## Mn6Si2B (space group P-62m)
DFT (r2SCAN) results
shear modulus: 104 GPa
Young's modulus: 247 GPa

## cadmium gallate spinel
DFT (r2SCAN) results
shear modulus: 59 GPa
Young's modulus: 159 GPa